Computed values

N₂O* → N₂* + O* on Rh(111) already carrying 3.0 × 10¹⁴ CH₂CHCH₂/cm², 1.01 nm² surface supercell; harmonic transition-state theory on r2SCAN+rVV10//rev-vdW-DF2 (remark: the same calculation in rev-vdW-DF2 missed its lab check on clean surfaces' barriers; no saddle was found on the path; the slab's lower magnetic state isn't used); log10 of the backward rate constant in s⁻¹ (300 °C, per site at unit coverages): -9.0; log10 of the reaction probability per collision from the gas (300 °C, if the layer doesn't block it): 0.0
the reaction SiF2I2* → SiFI2* + F* on Si/Ti-terminated C54-TiSi2(131) (axes a < b < c); harmonic transition-state theory on optB88-vdW//rev-vdW-DF2 (remark: the same calculation in rev-vdW-DF2 missed its lab check on barriers; it probably has a faster way to split; only an estimate, as no saddle converged; a reactant or product has no intact minimum); log10 of the backward rate constant in s⁻¹ (300 °C, per site at unit coverages): -5.1